Ag2Ga3 (P-3m1, trigonal) by DFT-r2SCAN -> lightness (L*) 91, a* (CIELAB colour) -2, CIE 1976 b* coordinate 1, C*_ab 2
Ru2Ge (Pnma) by DFT-r2SCAN -> lightness (L*) 83, a* (CIELAB colour) -1, CIE 1976 b* coordinate 3, C*_ab 3
AgMnO3 (Im-3, cubic) by r2SCAN+U -> lightness (L*) 61, a* (CIELAB colour) -3, CIE 1976 b* coordinate -4, C*_ab 5
CuGaAl (F-43m) by DFT-r2SCAN -> lightness (L*) 72, a* (CIELAB colour) 5, CIE 1976 b* coordinate -24, C*_ab 24
SrMn7O12 (Im-3) by r2SCAN+U -> lightness (L*) 46, a* (CIELAB colour) 1, CIE 1976 b* coordinate 4, C*_ab 4
RhPd2PtGe2 (Pmc21, orthorhombic) by DFT-r2SCAN -> lightness (L*) 77, a* (CIELAB colour) 1, CIE 1976 b* coordinate 3, C*_ab 3
YMgPtAg (F-43m, cubic) by DFT-r2SCAN -> lightness (L*) 79, a* (CIELAB colour) 5, CIE 1976 b* coordinate 26, C*_ab 26
RhSi4As4 (P1, triclinic) by DFT-r2SCAN -> lightness (L*) 69, a* (CIELAB colour) -6, CIE 1976 b* coordinate -6, C*_ab 8
Ba2IrAu (P21/m, monoclinic) by DFT-r2SCAN -> lightness (L*) 70, a* (CIELAB colour) 0.00, CIE 1976 b* coordinate -2, C*_ab 2
Ba2NiAgZn6 (Fm-3m, cubic) by DFT-r2SCAN -> lightness (L*) 81, a* (CIELAB colour) -2, CIE 1976 b* coordinate 0.00, C*_ab 2
AgPdSe4 (P2/c, monoclinic) by DFT-r2SCAN -> lightness (L*) 71, a* (CIELAB colour) -1, CIE 1976 b* coordinate -1, C*_ab 1
TaIrZn (Cmcm) by DFT-r2SCAN -> lightness (L*) 74, a* (CIELAB colour) 2, CIE 1976 b* coordinate 1, C*_ab 2